| Compound | Symmetry | Method | Absorption of a small sphere in water (400 to 700 nm) [μm²/μm³] | Absorption of a small sphere in water (700 to 1350 nm) [μm²/μm³] |
|---|---|---|---|---|
| tetragonal Bi4SnBa2 | I4/mmm | r2SCAN+rVV10 | 26 | 3.5 |
| tetragonal SnY2LaC | P4/mmm | r²SCAN | 13 | 6.4 |